[rev-vdW-DF2] CH3N(CH3)CHCH2 surface species on a NiAl(100) slab with aluminum termination: ΔE_ZPE,ads = 0.03 eV, net QTAIM charge on the adsorbate = -1.53 e, work function change upon adsorption at one adsorbate per 1.0 nm² = -0.75 eV, top harmonic vibrational frequency of the adsorbed species = 3010 1/cm